{"formula": "magnesium cadmium indium oxide (MgCdIn4O8)", "sg": "F-43m", "case": "-3% uniaxial strain along [110]", "xc": "DFT (PBEsol)", "remark": "doubtful", "orientationally averaged effective hole mass (harmonic average) [m_0]": 2.886}
{"formula": "Sc2GaN3", "sg": "P-3m1", "xc": "DFT (PBE)", "orientationally averaged effective hole mass (harmonic average) [m_0]": 0.662}
{"formula": "aluminum lead niobium oxide (AlPb2NbO6)", "sg": "Pmm2", "case": "on the lattice of ScPb2NbO6", "xc": "DFT-LDA", "orientationally averaged effective hole mass (harmonic average) [m_0]": 0.722}
{"formula": "Cd2Zn3Se2Te3", "sg": "Cm", "xc": "r2SCAN meta-GGA", "orientationally averaged effective hole mass (harmonic average) [m_0]": 0.237}
{"formula": "copper gallium aluminum oxide (Cu2GaAlO4)", "sg": "P2/m", "xc": "DFT (PBE)", "remark": "doubtful", "orientationally averaged effective hole mass (harmonic average) [m_0]": 1.164}
{"formula": "Si2P2O", "sg": "Cmc21", "case": "-1% biaxial strain in the (001) plane", "xc": "PBE+D4", "orientationally averaged effective hole mass (harmonic average) [m_0]": 0.569, "energy difference ΔE with respect to the unstrained lattice [meV/atom]": 1.656, "average of the two in-plane principal stresses (tension taken as positive) [GPa]": -1.393}
{"formula": "SrMgFeH6", "sg": "F-43m", "xc": "DFT (PBEsol)", "remark": "doubtful", "orientationally averaged effective hole mass (harmonic average) [m_0]": 7.493}
{"formula": "WMo3O12", "sg": "Pm", "case": "-0.75% biaxial strain in the (001) plane", "xc": "rev-vdW-DF2", "orientationally averaged effective hole mass (harmonic average) [m_0]": 1.785, "energy difference ΔE with respect to the unstrained lattice [meV/atom]": 1.272, "average of the two in-plane principal stresses (tension taken as positive) [GPa]": -2.063}
{"formula": "AlB7N8", "sg": "P-6m2", "case": "at 3 GPa", "xc": "optB88-vdW", "orientationally averaged effective hole mass (harmonic average) [m_0]": 1.361}
{"formula": "GeSiO4", "sg": "P21", "case": "-0.8% biaxial strain in the (001) plane", "xc": "revPBE+D3(BJ)", "orientationally averaged effective hole mass (harmonic average) [m_0]": 2.721}
{"formula": "CaH12O6I2", "sg": "P321", "case": "on the lattice of CaH12O6Br2", "xc": "AM05", "remark": "doubtful", "orientationally averaged effective hole mass (harmonic average) [m_0]": 0.774}
{"formula": "Ba3SeTe2", "sg": "P3m1", "case": "P3m1 order with 31% unlike pairs", "xc": "DFT (PBEsol)", "orientationally averaged effective hole mass (harmonic average) [m_0]": 0.879, "ΔE relative to the P-6m2 ordered structure (38% unlike pairs) [meV/atom]": -5.862}
{"formula": "rubidium lithium magnesium fluoride (RbLiMgF4)", "sg": "P4/mmm", "case": "at 2 GPa", "xc": "r2SCAN meta-GGA", "remark": "doubtful", "orientationally averaged effective hole mass (harmonic average) [m_0]": 3.699}
{"formula": "Zn3S2Se", "sg": "P3m1", "case": "+4.5% biaxial strain in the (0001) plane", "xc": "optB88-vdW", "orientationally averaged effective hole mass (harmonic average) [m_0]": 0.359, "energy difference ΔE with respect to the unstrained lattice [meV/atom]": 32.27, "average of the two in-plane principal stresses (tension taken as positive) [GPa]": 5.094}
{"formula": "Sc2InN3", "sg": "P-3m1", "case": "-2% biaxial strain in the (10-10) plane", "xc": "DFT (PBEsol)", "orientationally averaged effective hole mass (harmonic average) [m_0]": 0.400, "energy difference ΔE with respect to the unstrained lattice [meV/atom]": 13.27, "average of the two in-plane principal stresses (tension taken as positive) [GPa]": -9.492}
{"formula": "indium aluminum sulfide (InAlS3)", "sg": "P63/mmc", "xc": "DFT (PBEsol)", "orientationally averaged effective hole mass (harmonic average) [m_0]": 0.727}
{"formula": "sodium bismuth zirconium oxide (NaBiZr2O6)", "sg": "P4/mmm", "xc": "optB88-vdW", "remark": "doubtful", "orientationally averaged effective hole mass (harmonic average) [m_0]": 1.733}
{"formula": "cadmium mercury zinc sulfide (CdHgZn3S5)", "sg": "R3m", "case": "-2.25% biaxial strain in the (11-20) plane, other dimensions held", "xc": "DFT-LDA", "orientationally averaged effective hole mass (harmonic average) [m_0]": 0.384, "energy difference ΔE with respect to the unstrained lattice [meV/atom]": 12.20, "average of the two in-plane principal stresses (tension taken as positive) [GPa]": -4.344}
{"formula": "Ag2MgHgAs2S6", "sg": "P1", "case": "+1.5% uniaxial strain along [100], other dimensions held", "xc": "mBJ", "remark": "doubtful", "orientationally averaged effective hole mass (harmonic average) [m_0]": 1.407}
{"formula": "Al2NP", "sg": "P-6m2", "xc": "r2SCAN meta-GGA", "remark": "doubtful: the gap is so narrow that the bands may be inverted", "orientationally averaged effective hole mass (harmonic average) [m_0]": 0.082}
{"formula": "Ti2GeSiO8", "sg": "C2/m", "xc": "DFT (PBEsol)", "orientationally averaged effective hole mass (harmonic average) [m_0]": 1.765}
{"formula": "lanthanum silver titanium oxide (LaAgTi2O6)", "sg": "P4/mmm", "case": "+3.6% biaxial strain in the (001) plane", "xc": "PBEsol+U", "orientationally averaged effective hole mass (harmonic average) [m_0]": 1.826, "energy difference ΔE with respect to the unstrained lattice [meV/atom]": 30.23, "average of the two in-plane principal stresses (tension taken as positive) [GPa]": 10.81}
{"formula": "orthorhombic SiSe2", "sg": "Ibam", "case": "+1.5% biaxial strain in the (100) plane", "xc": "rev-vdW-DF2", "orientationally averaged effective hole mass (harmonic average) [m_0]": 1.221, "energy difference ΔE with respect to the unstrained lattice [meV/atom]": 1.990, "average of the two in-plane principal stresses (tension taken as positive) [GPa]": 0.829}
{"formula": "MgZnSiGeO6", "sg": "R3", "case": "+1% uniaxial strain along [0001], other dimensions held", "xc": "RPBE", "remark": "doubtful", "orientationally averaged effective hole mass (harmonic average) [m_0]": 2.250}